DFT results

compound  symmetry  system  functional  maximum first-shell bond length around tantalum [Å]  ⟨ε⊥⟩ [%]
TaWAs2  Pmm2  -1.5% uniaxial strain along [001]  DFT (PBEsol)  2.581  0.408
tantala (Ta2O5)  Cmmm  +1.5% uniaxial strain parallel to [100]  DFT (PBE)  2.209  -0.421